The vacancy-vacancy pair (V_O–V_O) in ordered Hf0.5Zr0.5O2 (Pc) (first O site with 2 Hf and 2 Zr neighbours (average 2.19 Å), second O site with 2 Hf and 2 Zr neighbours (average 2.19 Å), total moment 0 μB in the 0 charge state and 1 μB in the -1 state, 0 state in a metastable structure) was studied in HSE06 (remark: one charge is never the lowest (negative U); such values missed their lab check), where its lattice relaxation energy in charge state 0, starting from the relaxed structure of charge state -1 equals 0.71 eV, its S (q = 0, from the q = -1 geometry) equals 17, its effective vibrational quantum ħΩ at charge 0 along the generalized coordinate Q between charge states 0 and -1 equals 31 meV, its lattice relaxation energy in charge state -1, starting from the relaxed structure of charge state 0 equals 0.66 eV, its S (q = -1, from the q = 0 geometry) equals 16 and its effective vibrational quantum ħΩ at charge -1 along the generalized coordinate Q between charge states 0 and -1 equals 30 meV.

The Cr-Zn pair (Cr_i–Zn_Si) in Si (silicon) (N↑ − N↓ equivalent to 4 μB at q = 0 and 5 μB at q = -1) was studied in DD-r2SCAN (remark: such values missed their lab check), where its lattice relaxation energy in charge state 0, starting from the relaxed structure of charge state -1 equals 0.08 eV, its S (q = 0, from the q = -1 geometry) equals 4.0, its effective vibrational quantum ħΩ at charge 0 along the generalized coordinate Q between charge states 0 and -1 equals 20 meV, its lattice relaxation energy in charge state -1, starting from the relaxed structure of charge state 0 equals 0.08 eV, its S (q = -1, from the q = 0 geometry) equals 3.9 and its effective vibrational quantum ħΩ at charge -1 along the generalized coordinate Q between charge states 0 and -1 equals 21 meV.